[PBEsol] ordered Si0.5Sn0.5 (space group Imm2), +1.2% biaxial strain parallel to (001): energy relative to the unstrained cell = 2.259 meV/atom, mean in-plane stress, positive in tension = 1.163 GPa
[MACE-MPA-0 (machine-learned potential)] TiGeSi (space group F222), +1% equibiaxial strain in (001), other strain components zero: energy relative to the unstrained cell = 2.983 meV/atom, mean in-plane stress, positive in tension = 3.094 GPa
[EAM (force field)] FeCo3PtNi3 (space group Pmm2), uniaxial strain ε = +2.4% along [010]: energy relative to the unstrained cell = 4.885 meV/atom, uniaxial stress, positive in tension = 5.685 GPa
[MACE-MPA-0 (machine-learned potential)] TiCoAgAl (space group P4mm), -3.6% biaxial strain in the (001) plane, other dimensions held: energy relative to the unstrained cell = 35.41 meV/atom, mean in-plane stress, positive in tension = -11.96 GPa
[PET-OMat-S (machine-learned potential)] Si3Ge2Sn (space group P3m1), +3.6% equibiaxial strain in (0001), other strain components zero: energy relative to the unstrained cell = 27.87 meV/atom, mean in-plane stress, positive in tension = 4.734 GPa
[MACE-MPA-0 (machine-learned potential)] Ta3Mo2CrN6 (space group P3m1), +1% biaxial strain parallel to (0001): energy relative to the unstrained cell = 3.915 meV/atom, mean in-plane stress, positive in tension = 5.980 GPa
[PBEsol+D3(BJ)] trigonal Te, +1% biaxial strain parallel to (0001): energy relative to the unstrained cell = 1.326 meV/atom, mean in-plane stress, positive in tension = 0.587 GPa
[GFN1-xTB (tight binding)] ordered Sn0.5Ge0.5 (space group C2/m), +4.5% equibiaxial strain in (010), other strain components zero: energy relative to the unstrained cell = 73.69 meV/atom, mean in-plane stress, positive in tension = 11.56 GPa
[optB88-vdW] ordered In0.5Ga0.5AlSe3 (space group R3), +2.4% equibiaxial strain in (0001), other strain components zero: energy relative to the unstrained cell = 12.69 meV/atom, mean in-plane stress, positive in tension = 3.407 GPa
[MACE-MPA-0 (machine-learned potential)] ordered Sn0.25Ge0.25Si0.5O2 (space group Cmm2), -3% equibiaxial strain in (001), other strain components zero: energy relative to the unstrained cell = 29.12 meV/atom, mean in-plane stress, positive in tension = -17.93 GPa
[PET-OMat-S (machine-learned potential)] Ta2MoC3 (space group C2/m), uniaxial strain ε = -1.5% along [001]: energy relative to the unstrained cell = 3.507 meV/atom, uniaxial stress, positive in tension = -6.841 GPa
[PET-OMat-S (machine-learned potential)] GeSi2N4 (space group P2_1/m), +3% equibiaxial strain in (001), other strain components zero: energy relative to the unstrained cell = 29.60 meV/atom, mean in-plane stress, positive in tension = 13.14 GPa
[GFN1-xTB (tight binding)] Ga5AlP3As3 (space group Pmm2), uniaxial strain ε = +2% along [001]: energy relative to the unstrained cell = 1.796 meV/atom, uniaxial stress, positive in tension = 1.284 GPa
[REBO (force field)] MoS2, sheet, +0.8% biaxial strain in its plane: energy relative to the unstrained cell = 2.283 meV/atom, mean in-plane stress, positive in tension = 1.555 N/m
[PBEsol+D3] Si2GeO6 (space group C222), uniaxial strain ε = +1% along [100]: energy relative to the unstrained cell = 0.450 meV/atom, uniaxial stress, positive in tension = 1.018 GPa
[PBEsol] GaAlSb2 (space group P3m1), +1.5% uniaxial strain along [11-20], other dimensions held: energy relative to the unstrained cell = 1.798 meV/atom, uniaxial stress, positive in tension = 1.383 GPa